Calculated properties

compound & space group & system & method & remark & result \\
\hline
SrCo₂Ge₂ (strontium cobalt germanide) & I4/mmm & - & GGA-PBE & - & magnetic moment per atom 0.00 μB per atom \\
CuNF & R-3m & (11-23) surface & r2SCAN+D4 & perhaps lowered by a distortion & surface energy σ 0.24 J/m^2 \\
Ba₂CuAs (barium copper arsenide) & R3̄m & - & r²SCAN & - & density 4.49 g/cc; cohesive energy 3.34 eV atom⁻¹ \\
LuCuS2 & P3m1 & - & HSE & - & theoretical min. direct gap 3.13 eV \\
LaLuS3 & Pnma & - & HSE & - & theoretical min. direct gap 3.45 eV \\
LiAl₃Ti₂O₉ (lithium aluminum titanium oxide) & P3̄ & - & GGA-PBEsol & - & mean specific surface energy of the Wulff polyhedron 0.74 J/m^2; relative area of the most exposed facet family in the Wulff construction 64 %; degree of flatness of the equilibrium particle shape 3.68; elongation of the equilibrium crystal shape 1; sphericity of the Wulff shape 0.70; 5 nm particle formation energy -2.917 eV atom⁻¹ \\
IrSeI & F4̄3m & - & HSE06+D3 & - & theoretical VBM–CBM gap 2.06 eV \\
Y₂Al₃C₃N & P6̄m2 & - & r²SCAN & - & density 4.36 g/cc; energy above the lowest-energy combination of other phases 81 meV per atom; cohesive energy 5.87 eV atom⁻¹ \\
PbSb₂F₁₂ & Pa3̄ & - & r2SCAN+rVV10 & - & cell volume per atom 14.7 A^3/atom \\
Mn₂SbO₆ & Cm & - & r2SCAN+U & - & cell volume per atom 11.3 A^3/atom \\
PbSnO₂ (lead tin oxide) & P4mm & - & r2SCAN+rVV10 & - & magnetic moment per atom 0.00 μB per atom \\
CoSi₂-contacted silicon with a type-B interface and 1/3 P occupancy of plane 2 at a doping level of 3×10²⁰/cm³ & - & - & LDA & - & energy barrier for electrons 0.133 eV; interfacial separation energy 3.14 J/m^2; penetration of E_F into the bands of the slab 0.00 eV; log₁₀ ρ_c,n -9.30 Ω cm² \\
La-Mg-Ir compound La₂MgIr & Fm3̄m & - & GGA-PBE & - & magnetic moment per atom 0.00 μB per atom \\
V-Mo compound VMo & P4/nmm & (001) slab & GGA-PBE & - & work function φ 3.71 eV \\
PbGeS₂ & P1̄ & - & r2SCAN+rVV10 & - & E_form -0.46 eV atom⁻¹ \\
BaCu₂MnO₆ (barium copper manganese oxide) & R3̄ & - & r2SCAN+U & - & cell volume per atom 13.6 A^3/atom \\
Ni-Be compound Ni₅Be & Cmmm & - & r²SCAN & - & magnetic moment per atom 0.42 μB per atom \\
Na₄TeI₂ & R3̄m & - & r2SCAN+rVV10 & - & theoretical VBM–CBM gap 3.09 eV \\
Al2O3: α-Al2O3 with 1 Mg and 2 H added, and 1 Al removed, in charge state +1, structure 8af07a & - & - & PBEsol & - & total energy change from the initial state -0.67 eV \\
Sc2Ru & I4/mcm & (211) surface & GGA-PBE & - & work function φ 3.50 eV \\
hexagonal close-packed rhenium & - & (112̄0) slab & GGA-PBE & - & surface energy σ 3.14 J/m^2 \\
Cs₂IBr & P4/mmm & Ba-for-Cs substitution (Ba_{Cs}) & the study of a defect in HSE06 (on r2SCAN+rVV10's structures) & - & min(E_T − E_V, E_C − E_T) for the deepest defect level in HSE06 0.36 eV; donor ionization energy (HSE06) 0.36 eV \\
B2 ScZn & Pm-3m & (111) surface & GGA-PBE & - & work function φ 3.42 eV \\
NC–Si–Si(NH)–CH₃ surface dimer under −0.8% strain & - & - & GGA-PBE & - & strain and steric energy 1.17 eV per dimer; ionization potential (IP) 5.56 eV \\